Computed values

1. NbWS2Te2, Ta-on-Nb substitution (TaNb) in a sheet, 25% Ta: r2SCAN thickness d from the bottommost to the topmost atom 3.379 angstrom, mean dopant-site bond length (CN = 6) 2.619 angstrom, areal strain based on area per atom -0.175 %
2. Hf4NbC3N2 (Imm2, orthorhombic), (010) slab, 6.8 Å film: r2SCAN specific surface energy 1.76 J m-2